Simulation summary

amorphous InGaZnO4 (cooled at 3 K/ps), Ga atom (bonded to 5 O; 2.60 Å from the defect) at interstitial H (charge -1; as a hydroxyl; nearest metals Ga at 2.6 Å, Ga at 2.6 Å, Zn at 3.1 Å, Zn at 3.1 Å and Zn at 3.2 Å) by r2SCAN meta-GGA (remark: not checked against measurements; a learned potential made the glass; metals trap two of the electrons, and in HSE06 such forms are almost never as stable as charge +1; includes a lasting rearrangement of the glass; without the cell's charged background, about 0.2 eV higher per unit of positive charge; with the core hole its sign may differ) → ΔE_B(Ga 1s, initial state) with respect to the pristine-film Ga average -0.04 eV, initial-state Ga 1s core-level binding energy shift relative to the same atom in the defect-free structure 0.04 eV